DFT results

Nb2W4PtAl in Pm was studied in DFT-r2SCAN, where its density of states N(E) averaged over approximately EF ± 0.4 eV equals 0.904 states/eV per atom and its ΔH_mix relative to W6PtAl (Pm-3) and Nb6PtAl (Pm-3) equals 26.53 meV per atom. Within MS0, monoclinic Pd-Au-Ag-Cu compound Pd2Au2AgCu2 in C2/m is found to have a density of states N(E) averaged over approximately EF ± 0.4 eV of 0.335 states/eV per atom. Within DFT-r2SCAN, vanadium substituting for Mo in trigonal molybdenum mononitride in P3m1 (1/18 substitution) is found to have a density of states N(E) averaged over approximately EF ± 0.4 eV of 0.539 states/eV per atom. A neutral Ta-on-Mo antisite in Ta2WMoN4 in P3m1 (32-atom cell) was studied in DFT-r2SCAN, where its density of states N(E) averaged over approximately EF ± 0.4 eV equals 0.270 states/eV per atom.